hydrogen-terminated GaN(000$\bar{1}$) surface, neutral Sn atom on Ga's site, 75% H coverage of the top-layer atoms, lateral cell area 1.05 nm² by r²SCAN+rVV10 (remark: this method missed its lab check; the polar slab has an unscreened field) => E$_{seg}$(6→2), negative = favourable -0.01 eV, segregation energy to the 4th atomic layer from the 6th (negative = energetically favored) -0.13 eV